| Compound | Space group | Case | Functional | Result | observed |
|---|---|---|---|---|---|
| Zr2SSeTe2 | P3m1 | +0.8% uniaxial strain along [11-20] | r2SCAN+D3(BJ) | a 3.762 Å; c lattice constant 13.33 Å; density 5.544 g/cm3; average nearest-neighbor distance ⟨d_NN⟩ 2.772 Å; shortest S nearest-neighbour distance 2.615 Å; longest S–X distance (X = first-shell neighbor) 2.619 Å | - |
| LiTlZrF6 | P312 | +1.5% biaxial strain in the (0001) plane | r2SCAN meta-GGA | a 5.496 Å; c lattice constant 5.948 Å; density 4.446 g/cm3; average nearest-neighbor distance ⟨d_NN⟩ 2.113 Å; shortest F nearest-neighbour distance 2.019 Å; longest F–X distance (X = first-shell neighbor) 2.066 Å | - |
| 4H-S2Sn | - | +1.5% (0001) biaxial strain | r2SCAN+D3(BJ) | a 3.713 Å; c lattice constant 11.76 Å; density 4.322 g/cm3; average nearest-neighbor distance ⟨d_NN⟩ 2.584 Å; shortest S nearest-neighbour distance 2.584 Å; longest S–X distance (X = first-shell neighbor) 2.584 Å | unstrained S2Sn (P-3m1): density = 4.3 g/cm³; unstrained S2Sn (berndtite-4H, P63mc): a = 3.65, c = 11.8 Å |
| ZrS | P4/nmm | +1.6% biaxial strain in the (110) plane | r2SCAN meta-GGA | a 3.620 Å; c lattice constant 5.643 Å; density 5.537 g/cm3; average nearest-neighbor distance ⟨d_NN⟩ 2.613 Å; shortest Zr nearest-neighbour distance 2.613 Å; longest Zr–X distance (X = first-shell neighbor) 2.941 Å | unstrained ZrS (tetragonal, P4/nmm): a = 3.55, c = 6.31 Å |
| H4I2MgO2 | C2/m | - | r2SCAN meta-GGA | a 10.07 Å; b-axis lattice constant 9.042 Å; c lattice constant 4.234 Å; density 2.971 g/cm3; average nearest-neighbor distance ⟨d_NN⟩ 1.447 Å; lattice parameter β (conventional cell) 114.4 ° | - |
| FeGa5Hf | P4/mmm | - | r2SCAN meta-GGA | a 4.074 Å; c lattice constant 6.624 Å; density 8.803 g/cm3; average nearest-neighbor distance ⟨d_NN⟩ 2.541 Å; shortest Ga nearest-neighbour distance 2.406 Å; longest Ga–X distance (X = first-shell neighbor) 2.881 Å | - |
| Pd2Zn3Zr | P4mm | - | r2SCAN meta-GGA | a 3.170 Å; c lattice constant 9.237 Å; density 8.950 g/cm3; average nearest-neighbor distance ⟨d_NN⟩ 2.671 Å; mean Zr–neighbor distance (14 nearest neighbors) 3.021 Å | - |
| Hf2Se4TaTe2 | P3m1 | uniaxially strained by +0.5% along [1-100] | r2SCAN+D3(BJ) | a 3.745 Å; c lattice constant 19.26 Å; density 7.895 g/cm3; average nearest-neighbor distance ⟨d_NN⟩ 2.687 Å; shortest Hf nearest-neighbour distance 2.638 Å; longest Hf–X distance (X = first-shell neighbor) 2.866 Å | - |
| AlBGa2Sb4 | P3m1 | +2% (0001) biaxial strain | r2SCAN meta-GGA | a 4.257 Å; c lattice constant 13.84 Å; density 5.078 g/cm3; average nearest-neighbor distance ⟨d_NN⟩ 2.544 Å; shortest Ga nearest-neighbour distance 2.628 Å; longest Ga–X distance (X = first-shell neighbor) 2.662 Å | - |
| GaAlPAs | R3m | -1% uniaxial strain along [0001] | r2SCAN meta-GGA | a 3.943 Å; c lattice constant 19.09 Å; density 3.927 g/cm3; average nearest-neighbor distance ⟨d_NN⟩ 2.381 Å; shortest As nearest-neighbour distance 2.422 Å; longest As–X distance (X = first-shell neighbor) 2.440 Å | - |
| Cd3I3P | Pm | - | r2SCAN meta-GGA | a 7.382 Å; b-axis lattice constant 4.472 Å; c lattice constant 7.777 Å; density 4.844 g/cm3; average nearest-neighbor distance ⟨d_NN⟩ 2.666 Å; lattice parameter β (conventional cell) 90.13 ° | - |
| chalcopyrite InLiS2 | - | - | r2SCAN meta-GGA | a 5.704 Å; c lattice constant 11.23 Å; density 3.380 g/cm3; average nearest-neighbor distance ⟨d_NN⟩ 2.448 Å | InLiS2 (orthorhombic, Pna21): density = 3.54 g/cm³ |
| BaO2Zn | Cmcm | -1.5% (001) biaxial strain | HSE06 hybrid DFT | a 3.425 Å; b-axis lattice constant 11.80 Å; c lattice constant 6.039 Å; density 6.387 g/cm3; average nearest-neighbor distance ⟨d_NN⟩ 2.167 Å; longest Ba–X distance (X = first-shell neighbor) 2.725 Å | - |
| CSi4Sn | Imm2 | P = 12 GPa | r2SCAN meta-GGA | a 3.457 Å; b-axis lattice constant 3.706 Å; c lattice constant 15.70 Å; density 4.013 g/cm3; average nearest-neighbor distance ⟨d_NN⟩ 2.137 Å; shortest Sn nearest-neighbour distance 2.188 Å | - |
| AgAl3Ge2La3 | P-62m | - | r2SCAN meta-GGA | a 7.366 Å; c lattice constant 4.478 Å; density 5.925 g/cm3; average nearest-neighbor distance ⟨d_NN⟩ 2.910 Å | - |
| HfPtSSe3 | P3m1 | +1.5% (0001) biaxial strain | HSE06+D3 | a 3.735 Å; c lattice constant 11.56 Å; density 7.638 g/cm3; average nearest-neighbor distance ⟨d_NN⟩ 2.545 Å; shortest S nearest-neighbour distance 2.546 Å; longest S–X distance (X = first-shell neighbor) 2.546 Å | - |